Simulation summary

Task: estimate the r2SCAN+rVV10 result for a shorted capacitor of tetragonal (P4mm) PbTiO3 (001) between Ni-ended NiAl(001) electrodes (16 cation planes thick, ending in TiO2 below and PbO above, CsCl-type NiAl strained to fit the film, abrupt single-domain model, polarized away from the top interface, at the interface that the polarization points toward) (remark: not checked against measurements).
Answer: interfacial separation (outermost film cations to first electrode plane) 1.80 angstrom, electrode rumpling (first atomic layer) 0.00 angstrom, Bader charge per unit area of the electrode half nearer the interface 0.48 e/nm², average Bader charge of the film's outermost O atoms -1.22 e and max. height of film O above the film's terminating cation layer -0.13 angstrom

Task: estimate the rev-vdW-DF2 result for an ordered monolayer of the thiol C11H24OS (R-SH → RS* + ½ H2, R = 11-hydroxyundecyl) on (111) face of bare rhodium (Γ = 4.02 molecules nm⁻², 1/cell) (remark: this kind of calculation missed its lab check; such tilts were far too large).
Answer: polar angle of the tail axis measured from the substrate normal 46 deg

Q: What does r2SCAN give for a substitutional S impurity at the O site next to a substitutional Al impurity at the Hf site in monoclinic HfO2 (P21/c, no. 14) (charge-state-specific ground-state geometry) (remark: not checked against measurements)?
A: The lowest diagonal component of the elastic dipole tensor in its principal axes, for charge state -1 and a Fermi level at the valence band edge (positive if it swells the crystal) is 6.0 eV, the second-largest principal value of the elastic dipole tensor Pij at q = -1 with the Fermi level at the valence band edge (positive sign for expansion) is 13.6 eV and the highest elastic dipole principal value for the defect with charge -1, Fermi level at the top of the valence band (expansion positive) is 20.4 eV.

Task: estimate the rev-vdW-DF2 result for the band of the bend of OH bonded to Hf and Si (one mode per cell) at the reacting site after the step O-Hf(OMe)3* + H2O → O-Hf(OH)(OMe)2* + MeOH (earlier: Hf(OMe)4 monomer binds at O-H and loses OMe as MeOH) on (101) surface of α-cristobalite SiO2 with 4.9 Q³ silanols/nm² (slab model with a cell area of 1.6 nm²) (remark: not checked against measurements; the product may have lower forms).
Answer: infrared intensity I⊥ (per cell, field perpendicular to the surface plane) 10 km/mol

Q: What does HSE06 ΔSCF give for a Ge atom (bonded to 3 Si at 2.41 to 2.65 Å and 1 Ge at 2.45 Å; 2.1 Å from the defect's centre; 0.9 Å into the Si0.5Ge0.5 from the interface) at a Ge vacancy (charge -2; 2.1 Å into the Si0.5Ge0.5 from the interface) in a stack of pseudomorphic Si0.5Ge0.5 layer on the Si(001) substrate (remark: atoms' shifts narrowly missed their lab check; one small model of the interface)?
A: The EB(Ge 2p) − ⟨EB⟩(Ge 2p inside defect-free Si0.5Ge0.5) is -0.86 eV.

Q: What does HSE06 on r2SCAN geometries give for an In atom (bonded to 5 O at 2.08 to 2.29 Å) in amorphous oxide with a metal composition of In:Ga:Zn = 3:1:1 (non-defective cell, melt-quench realization 6) (remark: such values missed their lab check, which had only other elements; a learned potential made the glass)?
A: The ¹¹⁵In NQCC (C_Q) is -210 MHz.

Q: What does PW6B95-D3(BJ)//ωB97X-D3(BJ) give for the reactant complex of the gas-phase protolysis Pt(MeCp)(CH3)2F + HF → Pt(MeCp)(CH3)F2 + CH4 (2S+1 = 1) (remark: not checked against measurements)?
A: The enthalpy change from the free reactants at 298 K is -65.2 kJ mol⁻¹.

Task: estimate the ωB97M-V//ωB97X-D3(BJ) result for gas-phase Ir(Me-amd)(CO)2 + NH2 -> Ir(CH3NC(CH3)NCH2)(CO)2 + NH3 (Me-amd: N,N'-dimethylacetamidinate) (remark: this method missed its lab check on transition metals' reaction enthalpies).
Answer: enthalpy change from reactants to products at 298 K -81.9 kJ mol⁻¹, free enthalpy of reaction ΔrG at 100 °C and 1 bar -76.4 kJ mol⁻¹, free enthalpy of reaction ΔrG at 200 °C and 1 bar -75.7 kJ mol⁻¹, free enthalpy of reaction ΔrG at 300 °C and 1 bar -75.1 kJ mol⁻¹ and free enthalpy of reaction ΔrG at 400 °C and 1 bar -74.6 kJ mol⁻¹

Q: What does B2GP-PLYP-D3(BJ)//ωB97X-D3(BJ) give for gaseous Ti(NCO)(NMe2)3 (name: tris(dimethylamido)(isocyanato)titanium) (remark: not checked against measurements)?
A: The first vertical ionization energy is 8.17 eV, the adiabatic IE is 7.32 eV, the electron affinity E(optimized neutral) − E(optimized anion) is 0.58 eV and the anion vertical detachment energy is 1.20 eV.

Task: estimate the r2SCAN+rVV10 result for the reaction O-H* + Y(EtCp)3 → O-Y(EtCp)2* + EtCpH (first ligand exchange) on hydroxylated cubic bixbyite Y2O3(111) with 3.1 bridging OH groups per nm² (1.94 nm² simulation cell).
Answer: zero-point vibrational energy (ZPVE) correction to the TS energy, relative to the separated reactants -0.15 eV and ZPE(separated products) − ZPE(separated reactants) -0.01 eV

Q: What does r2SCAN give for the recoil ejection of H from the surface of H-terminated Si(110) (one H per surface Si) after addition of 3.2 HF per nm² (H bonded to 1 surface Si atom and 0.03 Å lower than the highest atom, initial velocity along the outward normal, 1.25 nm² supercell, T = 0 K)?
A: The pre-kick H-Si surface-attachment bond length is 1.48 angstrom and the Bader charge on the kicked H atom before the kick is -0.62 e.

Q: What does r2SCAN give for N on O's site with added H near the interface of amorphous Al2O3 on β-Ga2O3(-201) (distance into β-Ga2O3 from interface 1: 5.9 Å) (remark: one site in one model; its depth differs with its charge; not checked against measurements)?
A: The passivation reaction energy (negative if exothermic) exchanging atoms with H2 molecules (Fermi level at mid-gap of β-Ga2O3) is -1.21 eV.

Task: estimate the r2SCAN result for P diffusion in bulk fcc Ir (remark: this method missed its lab check).
Answer: Arrhenius activation energy for diffusion, including any point-defect formation term 2.13 eV

Task: estimate the r2SCAN result for an O atom (bonded to 1 In and 2 Ga; to 1 In and 3 Ga without the defect; 2.21 Å from the defect) at an O vacancy (charge +2; the missing O was bonded to 1 In and 2 Ga; nearest metals Ga at 2.1 Å, Ga at 2.2 Å, In at 2.9 Å, In at 3.3 Å and Ga at 3.4 Å) in amorphous oxide of In and Ga in the atomic ratio 1:2 (remark: such values missed their lab check; a learned potential made the glass).
Answer: electric quadrupole coupling constant C_Q of the O-17 nucleus -3.63 MHz and asymmetry parameter η of the electric field gradient tensor 0.71

Task: estimate the r2SCAN on HSE06 geometries result for As on Ga's site next to Sn on Ga's site in zinc-blende GaAs (F-43m) (charge 0, spin 1/2, about Cs symmetry, nucleus: As with 2 Ga at 2.45 Å and 1 Sn at 2.57 Å, 3.24 Å from the atom with the most spin).
Answer: CQ(⁷⁵As) 93.2 MHz and local spin population from Voronoi analysis 0.025 electrons

Task: estimate the RPBE result for Si diffusion along the Σ17 (530)[001] symmetric tilt grain boundary in bcc W (remark: the same calculation in r2SCAN missed its lab check; may depend on the cell's width).
Answer: activation energy difference relative to bulk diffusion, along the easiest direction -2.74 eV and ΔQ + E_seg for the direction of lowest activation energy, with ΔQ = Qgb − Q_bulk -3.91 eV

Q: What does r2SCAN give for a substitutional P impurity at the Si site next to a substitutional B impurity at the Si site in 4H-SiC (4H polytype, charge 0, Cs symmetry, local vibrational mode: the highest of 3 found about its light atoms, mostly of atoms other than the defect's P and B, in a phonon gap) (remark: the defect has a further local mode, which wasn't calculated)?
A: The squared amplitude of the normalised mass-weighted eigenvector on a C atom 1.82 Å from the defect P, larger of 2 such values is 0.28, the mode KE fraction on one C at 1.82 Å from defect P (lower of 2 values) is 0.27 and the kinetic energy distribution (KED) fraction for one carbon atom 1.85 Å from the defect's phosphorus is 0.14.

Q: What does ωB97M-V//r2SCAN+rVV10 give for the reaction In* + en(g) → In(en)* (en = ethylenediamine) at a top In atom (originally bonded to 3 O and 3 F) on F-covered bixbyite In2O3(111) with 3.4 F atoms per nm² (in-plane supercell area: 1.78 nm2) (remark: not checked against measurements)?
A: The ΔE_rxn for the ligand-uptake step is -1.65 eV.

Q: What does harmonic transition-state theory on r2SCAN+rVV10//rev-vdW-DF2 give for the surface step Al(C2H5)3F* + RuF4* → Al(C2H5)2F* + Ru(C2H5)F4* on the Al/Ru-terminated (110) face of RuAl (remark: the same calculation in rev-vdW-DF2 missed its lab check on barriers; a bond is so stretched that an adsorbate may be little more than its pieces; the energy of spin polarization is rev-vdW-DF2's; the barrier may be far too high, as the path may not begin at the reactant's lowest pose; the path's real top is probably higher; only an estimate, as no saddle converged; the slab's lower magnetic state isn't used; further bonds break past the saddle)?
A: The log10 of the forward reaction rate per site in s⁻¹ at unit coverages and 200 °C is -4.8, the log10 of the forward reaction rate per site in s⁻¹ at unit coverages and 300 °C is -1.5 and the log10 of the forward reaction rate per site in s⁻¹ at unit coverages and 400 °C is 0.8.

Q: What does CCSD(T)//ωB97X-D3(BJ) give for dissociative ionization of gaseous Sb(NCO)3 to Sb(NCO)2⁺ + NCO + 2e⁻ by electron impact (remark: not checked against measurements)?
A: The thermochemical threshold at 0 K is 11.42 eV.

Task: estimate the r2SCAN on HSE06 geometries result for Al on Hf's site next to La on Zr's site in HfZrO4 (Pc) (polar orthorhombic phase, Hf and Zr in alternate (001) planes, charge -1, spin 1/2, about C1 symmetry, nucleus: Hf with 7 O at 2.02 to 2.35 Å, 3.65 Å from the atom with the most spin) (remark: this charge is never the stable one; the isotropic part lacks core polarization).
Answer: ¹⁷⁷Hf isotropic hyperfine parameter a_iso -7.30 MHz and ¹⁷⁷Hf dipolar HFC A_dip (A∥ = A_iso + 2A_dip) 1.07 MHz

Q: What does PBEsol on HSE06 geometries give for substitutional B next to substitutional Al in C (Fd-3m, no. 227) (charge +1, spin 1/2, about Cs symmetry, nucleus: B with 3 C at 1.53 Å and 1 Al at 1.92 Å, part of the defect, 3.13 Å from the atom with the most spin) (remark: probably depends on the cell's size)?
A: The ¹¹B isotropic HFCC is -2.25 MHz, the ¹¹B anisotropic hyperfine constant b (A∥ = a + 2b) is 0.84 MHz, the CQ(¹¹B) is 3.93 MHz and the local spin population from Voronoi analysis is 0.005 electrons.

Task: estimate the rev-vdW-DF2//r2SCAN+rVV10 result for the ligand transfer F* + Si(CH3)3(NMe2) → NMe2* + SiF(CH3)3, which hands NMe2 to a top Si atom (originally bonded to 3 N and 1 F) on β-Si3N4(0001) facet functionalized with F at 6.0/nm² and NH at 6.0/nm² (in-plane supercell area: 1.50 nm2) (remark: not checked against measurements).
Answer: adsorption energy of the reactant in the initial state, negative when bound -0.43 eV, reaction energy at infinite separation of both reactants and products -0.10 eV, energy of the adsorbed product state with respect to the separated reactants -0.52 eV and product desorption energy 0.42 eV

Task: estimate the r2SCAN result for a substitutional P impurity at the N site next to a substitutional Ca impurity at the Ga site in alpha-GaN (total magnetic moment 0 μB for q = +1 and 1 μB for q = 0, metastable configuration at q = 0) (remark: from an extrapolated curve; such values missed their lab check).
Answer: E(q = +1, Req of q = 0) − E(q = +1, Req of q = +1) 1.74 eV and E(q = 0, Req of q = +1) − E(q = 0, Req of q = 0) 2.29 eV

Q: What does r2SCAN-D4/SMD//B3LYP-D4 with no outer waters give for the aqueous conversion of [Au(C3H2O4)(OH)(H2O)] (square planar, singlet, ligand bound by 2 carboxyl O) to [Au(C3H3O4)(OH)2] (square planar, singlet, ligand bound by 2 carboxyl O, protonated at carboxyl O) (balanced by liquid water; ligand, in any protonation state: malonate) (remark: not checked against measurements)?
A: The standard-state Gibbs free energy change (25 °C) is 16.3 kJ mol⁻¹.

Q: What does RPBE//rev-vdW-DF2 give for chd adsorbed on Mo(110) precovered with 2.3 (Cp) per nm² (1.75 nm² cell, chd: 1,3-cyclohexadiene) (remark: the same calculation in rev-vdW-DF2 missed its lab check on clean surfaces; the clean surface's cell may differ in width)?
A: The ΔE_ads relative to the clean surface (positive = weaker adsorption) is 1.10 eV.

Q: What does transition-state theory on r2SCAN+rVV10 with PBEsol's prefactor give for an adsorbed Ni monomer on compressively strained Ti(0001) (1.5%, biaxial) (remark: not checked against measurements)?
A: The jump rate per path along the easiest diffusion direction at 25 °C is 4.1e+10 s⁻¹ and the jump rate per path along the easiest diffusion direction at 100 °C is 9.7e+10 s⁻¹.

Q: What does RPBE//rev-vdW-DF2 give for CH3CHCHC_ads → CH3CCHC_ads + H_ads on aluminum-terminated Ni2Al3(10-11)?
A: The forward barrier Ea,fwd, referenced to the adsorbed reactant is 1.17 eV.

Task: estimate the ωB97M-V/SMD//B3LYP-D4 result for the Si(NH2)2F-NHSiH3 + NH4⁺/HF2⁻ reaction in water (Si–N cleavage, silicon nitride cluster model) (1 M pre-complexed etchant, +3 explicit H2O, associative route) (remark: this method missed its lab check; probably overstates the barrier, as another protonated group would leave first; another path, with a much lower barrier, may be taken instead; ωB97M-V's Si-N barriers are far below those from measured etch rates).
Answer: gas-phase electronic energy component of the Gibbs free energy of activation at 25 °C -3.7 kJ mol⁻¹, continuum solvation correction ΔΔG_solv to the free-energy barrier at 25 °C 49.8 kJ mol⁻¹, ΔZPE‡ at 25 °C -10.0 kJ mol⁻¹, thermal enthalpy term in the activation free energy at 25 °C -4.6 kJ mol⁻¹ and entropy term (-TΔS) of the free energy barrier at 25 °C 12.2 kJ mol⁻¹

Q: What does ωB97X-D3(BJ) give for the product complex of the gas-phase ligand exchange Ta((CH3)3CN)(N(CH3)2)3 + SiH2Cl2 → Ta((CH3)3CN)(N(CH3)2)2Cl + SiH2ClN(CH3)2 (2S+1 = 1)?
A: The S − S(separated reactants) at 298 K and 1 bar is -220.6 J/(mol K), the N–Si distance for the extra bond between the two reactants is 2.00 angstrom, the Mayer bond order for the additional inter-reactant N-Si bond is 0.55 and the sum of Hirshfeld charges on the atoms of the first reactant is 0.36 e.

Task: estimate the LAK ΔSCF on r2SCAN geometries result for an O atom (neighbours Zn at 1.95 Å (which has 5 O), In at 2.08 Å (5 O), In at 2.10 Å (5 O); 2.4 Å from the defect) at interstitial H (charge -1; as H on metal; nearest metals In at 1.9 Å, In at 2.5 Å, In at 2.5 Å, Zn at 2.5 Å and Ga at 2.7 Å) in amorphous oxide with a metal composition of In:Ga:Zn = 2:1:3 (remark: not checked against measurements; a learned potential made the glass; usually not the lowest form at this charge; without the cell's charged background, about 0.2 eV higher per unit of positive charge).
Answer: core-electron binding energy shift ΔCEBE of O 1s from the O mean in the defect-free film -0.72 eV

Q: What does r2SCAN give for a substitutional Pt impurity at the Mo site in MoN (Pnma, no. 62) (remark: not checked against measurements; the perfect host can distort, which makes this less sure)?
A: The heat of solution of platinum (references: bulk Pt and bulk Mo) is 4.01 eV.